According to DFT-r2SCAN, Cu5PdGe2 (space group Pbam) has a volume-specific absorption cross-section σ_abs/V of a small sphere in H₂O (400–700 nm) of 27 μm²/μm³ and a volume-specific absorption cross-section σ_abs/V of a small sphere in H₂O (700–1350 nm) of 2.3 μm²/μm³. According to r2SCAN+U, CrMnRbF6 (space group P312) has a volume of 17.1 Å³/atom.